{"formula": "Sb2SSeI2", "sg": "P21/m", "xc": "PBE+D3(BJ)", "unit-cell edge length a [Å]": 8.537, "lattice parameter b [Å]": 4.086, "lattice constant c [Å]": 10.27, "conventional unit cell angle β [deg]": 91.07}